Computed values

| compound | case | theory | ⟨Mn–N⟩ [Å] | ⟨Mn–O⟩ [Å] | nearest H–H distance between neighbouring molecules [Å] | shortest C···H contact between neighbouring molecules [Å] | nearest C–C distance between neighbouring molecules [Å] |
|---|---|---|---|---|---|---|---|
| solid Mn(hmds)2(thf)2 | molecular solid crystallizing in P21/c, primitive cell containing 4 formula units | rev-vdW-DF2 | 2.010 | 2.235 | 2.17 | 2.79 | 3.53 |